We ran r2SCAN+rVV10 on a surface Si atom (bonded to 4 N, and to N of the adsorbate; 1.5 Å below the adsorbate-free surface's top heavy atom) beside intact adsorbed NH3 on amorphous Si$_{3}$N$_{4}$ slab with 4.3 F/nm² and 4.3 NH/nm² on its surface (surface concentration Γ = 0.86 nm⁻²) (remark: one small patch, and a learned potential made the glass; the surface is metastable, as it has a lower form) and found that its smallest bond length d(Si–N) is 1.74 Å, its Si-N bond length (max) is 1.87 Å and its Si–N(ads) bond length is 2.01 Å.